Simulation summary

RPBE//rev-vdW-DF2 predicts that the reaction SiF3N(CH3)2* → N(CH3)2* + SiF3* on Si-terminated TaSi2(10-12) has an energy of the transition state relative to the gas-phase reactant of 0.92 eV.
RPBE//rev-vdW-DF2 gives the reaction SiClI3* → SiClI2* + I* on Si-terminated MnP-type RhSi(011) (axes b < a < c) (remark: a reactant or product has no intact minimum; further bonds break past the saddle; the top lies below the separated reactants or products) an energy of the transition state relative to the gas-phase reactant of 0.34 eV.